Simulation summary

Within rev-vdW-DF2, the band of the skeletal bend at N bonded to two C and Ta (mixed with the Ta-N stretch of N bonded to two C and Ta; rock of CH3 bonded to N; one mode per cell) at the reacting site after the step Ta(NMe2)5 → Ta(NMe2)4* + NMe2* on bare Ru(0001) (1.0 nm² cell) (remark: not checked against measurements; the product may have lower forms) is found to have an IR intensity per cell with the field normal to the surface of 6.7 km/mol.
An O atom (bonded to 5 In at 2.22 to 2.52 Å) in amorphous In2O3 (defect-free, quenched sample 6) was studied in LAK on r²SCAN geometries (remark: such values missed their lab check; a learned potential made the glass), where its nuclear quadrupole coupling constant C_Q of ¹⁷O equals -2.78 MHz.
Within HSE06 hybrid DFT, a strontium-for-lead substitution (SrPb) in ordered PbZr0.5Ti0.5O3 (No. 160) (substitutional 3a site bonded to 9 O, mean bond length at the site 2.77 Å, atoms exchanged with the pure elemental phases) (remark: a lower state may be missing; not checked against measurements) is found to have a formation energy (EF = Eg/2) of -4.39 eV, an equilibrium charge state for a mid-gap Fermi level of 0.00 e and a formation energy at the VBM for charge state 0 of -4.39 eV.
the gas-phase protolysis TaF5 + PH3 → Ta(PH2)F4 + HF was studied in ωB97X-D3(BJ), where its length of the newly formed Ta–P bond in the first product equals 2.49 Å, its Mayer bond index for the Ta-P bond formed in the first product equals 1.12, its q_Ta (Hirshfeld, product 1) equals 0.87 e, its length of the new hydrogen–fluorine bond in the second reaction product equals 0.93 Å and its Mayer bond order of the new H-F bond in the second product equals 0.97.
the reactant complex of the gas-phase protolysis Pt(CH3O)(MeCp)(CH3)2 + CH3OH → Pt(CH3O)2(MeCp)(CH3) + CH4 (total electron spin 0) was studied in ωB97M-V//ωB97X-D3(BJ) (remark: not checked against measurements), where its enthalpy minus the summed enthalpies of the isolated reactants, all at 298 K equals -48.3 kJ mol⁻¹.
A manganese-for-zirconium substitution (MnZr) in monoclinic zirconium(IV) oxide (No. 14) (charge -1, spin 2, about C1 symmetry, nucleus: Zr with 7 O at 2.06 to 2.31 Å, 3.3 Å from the atom with the most spin) was studied in PBEsol on HSE06 geometries, where its integrated spin magnetization in the atom's Voronoi volume equals 0.010 electrons.
Within HSE06 ΔSCF, a Si atom (bonded to 1 F at 1.58 Å, 2 O at 1.64 to 1.66 Å and 1 N at 1.76 Å; bonded to the added F; 2.5 Å into the amorphous Si4O5N2 from the interface) at an O vacancy with added 2 F (charge 0; 1.5 Å into the amorphous Si4O5N2 from the interface) in a stack of Si4O5N2 on Si(001) (remark: atoms' shifts narrowly missed their lab check; one small model of the interface; the frozen core made Si's shifts 12% too large in test molecules) is found to have a Si 2p binding energy shift with respect to the same atom without the defect of 0.40 eV.
Within HSE06 ΔSCF on r²SCAN geometries, a Zn atom (with a share of the trapped electrons; neighbours O at 1.95, 2.01 and 2.04 Å; nearest metal In at 2.60 Å; 4.8 Å from the defect) at interstitial H (charge -1; as a hydroxyl; nearest metals Ga at 2.5 Å, Zn at 2.7 Å, Ga at 2.8 Å, Zn at 2.9 Å and In at 2.9 Å) in a-InGaZnO (In:Ga:Zn = 1:3:6) (remark: not checked against measurements; a learned potential made the glass; metals trap two of the electrons, and in HSE06 such forms are almost never as stable as charge +1; includes a lasting rearrangement of the glass; without the cell's charged background, about 0.2 eV higher per unit of positive charge) is found to have a ΔBE(Zn 2p) relative to the Zn mean in the defect-free film of -0.02 eV.
the bond-breaking step Mo(CH2CHCHCH2)3* → Mo(CH2CHCHCH2)2(CH2CHCHCH)* + hydrogen adatom on molybdenum (110) with a preadsorbed NH density of 9.1 nm⁻² (1.75 nm² surface supercell) was studied in r²SCAN+rVV10//rev-vdW-DF2 (remark: the same calculation in rev-vdW-DF2 missed its lab check on clean surfaces' barriers; the layer has a lower arrangement that the search missed; the barrier may be too low, as DFT didn't follow the whole path; it binds differently on the clean surface), where its difference in gas-referenced transition-state energy between the covered and clean surfaces (covered − clean) equals 6.39 eV.
Within LAK on r²SCAN geometries, a Zn atom (bonded to 4 O; 2.94 Å from the defect) at an O vacancy (charge +2; the missing O was bonded to 4 Zn; nearest metals Zn at 1.9 Å, Zn at 2.1 Å, Zn at 2.4 Å, Zn at 2.9 Å and Zn at 2.9 Å) in a-InZnO (In:Zn = 1:3) (remark: such values missed their lab check; a learned potential made the glass; the sign means little, as η is near 1) is found to have a ⁶⁷Zn quadrupolar coupling constant C_Q of 20.1 MHz.
Within B2GP-PLYP-D3(BJ)//ωB97X-D3(BJ), the gas-phase dissociative ionization e⁻ + LaCl3(PMe3) → LaCl3⁺ + PMe3 + 2 e⁻ (remark: not checked against measurements) is found to have a 0 K thermochemical threshold energy of 11.55 eV.
Within r²SCAN+rVV10, a loss peak (mostly the O-H stretch of weakly hydrogen-bonded OH bonded to Si) in the infrared difference spectrum (after less before, reacting groups only, field normal to the surface, 20 cm-1 line width) of the step Al-O-H* + Hf(NMe2)4 → Al-O-Hf(NMe2)3* + HNMe2 (earlier: AlMe3 monomer binds at O-H and loses Me as CH4, then H2O replaces the grafted group's Me with OH, releasing CH4 (twice)) on alpha-cristobalite SiO2 (101) surface carrying 4.9 × 10¹⁴ single silanols/cm² (1.6 nm² supercell) (remark: not checked against measurements; the product may have lower forms) is found to have a magnitude of the negative IR difference peak per cell, as the intensity of one line of equal height of 71 km/mol.
Within r2SCAN meta-GGA, heavily Sn-doped InAlP2 (P-4m2) with 6.25% substitution on the Al sublattice (6.8×10²⁰ cm⁻³) (ordered alloy supercell, periodic charge-neutral doping, pristine r2SCAN lattice constants, SOC not included) (remark: not checked against measurements; its carriers are neither clearly free nor bound) is found to have an energy of the conduction-band valley on the Γ→Z line at 0.21 of its length relative to the CB minimum, undoped host of 0.133 eV, a change in the conduction valley energy at 0.21 of the Γ→Z path relative to the band edge due to doping of -0.037 eV, a separation of the R conduction valley above the conduction band edge in the pristine host of 0.264 eV and a Δ(ER − E_CBM) of the conduction valley at R on doping of 0.018 eV.
interstitial-type O defect near the interface of an orthorhombic Hf0.5Zr0.5O2(100) layer on non-crystalline SiO2 (1.6 Å into the orthorhombic Hf0.5Zr0.5O2 from interface 2, bonded to 2 Hf + 1 O + 1 Zr at charge +2, bonded to 1 Hf + 2 Zr at charge -2) was studied in HSE06 hybrid DFT (remark: one site in one model; its depth differs with its charge), where its net magnetic moment (spin only) in charge state +2 equals 0.00 μ_B, its shortest bond length of the O atom, to O, charge state +2 equals 1.448 Å and its partial charge of the oxygen atom from intrinsic atomic orbitals, charge state +2 equals -0.42 e.
Within binary-encounter-Bethe (BEB) theory on G0W0 levels//ωB97X-D3(BJ), gaseous GaMe2(SiH3) (name: dimethyl(silyl)gallium) (remark: not checked against measurements) is found to have an electron-impact ionization rate constant (Maxwellian EEDF, Te = 2 eV) of 4.4e-16 m³/s, an electron-impact ionization rate constant (Maxwellian EEDF, Te = 3 eV) of 3.5e-15 m³/s, an electron-impact ionization rate constant (Maxwellian EEDF, Te = 5 eV) of 2.2e-14 m³/s and an electron-impact ionization rate constant (Maxwellian EEDF, Te = 10 eV) of 1.1e-13 m³/s.
the bond-breaking step CH3OH* → CH2OH* + hydrogen adatom on rhodium (111) with a preadsorbed PF3 density of 3.0 nm⁻² (1.01 nm² surface supercell) was studied in harmonic transition-state theory on rev-vdW-DF2 (remark: this method missed its lab check on clean surfaces' barriers), where its log10 of the forward rate constant in s⁻¹ at 200 °C equals 6.7, its log10 of the forward rate constant in s⁻¹ at 300 °C equals 7.7, its log10 of the forward rate constant in s⁻¹ at 400 °C equals 8.4 and its log10 kb (s⁻¹ per site, unit coverages) at 300 °C equals 6.6.